Within DFT (r2SCAN), Ca3MoO6 [R-3] (absolute temperature 600 K) is found to have a κ_lat (a axis) of 3.5 W/(m K), a b-direction phonon thermal conductivity kph of 3.5 W/(m K) and a c-axis lattice thermal conductivity of 3.1 W/(m K).